Task: estimate the DFT (r2SCAN) result for (100) cleavage through a layer of substitutional Ti on Mo sites in Mo (Im$\bar{3}$m) (2.52 Ti atoms/nm² (1 per 4 primitive surface cells), charge-neutral supercell, cleaved between atomic layers 1.58 Å apart) (remark: r2SCAN probably overstates the clean faces' magnetism).
Answer: energy per unit area to pull the two half-crystals rigidly apart by 0.25 Å 0.456 J m-2, energy per unit area to pull the two half-crystals rigidly apart by 0.45 Å 1.198 J m-2, energy per unit area to pull the two half-crystals rigidly apart by 0.6 Å 1.834 J m-2, energy per unit area to pull the two half-crystals rigidly apart by 0.65 Å 2.048 J m-2, energy per unit area to pull the two half-crystals rigidly apart by 0.9 Å 3.082 J m-2 and energy per unit area to pull the two half-crystals rigidly apart by 1.4 Å 4.745 J m-2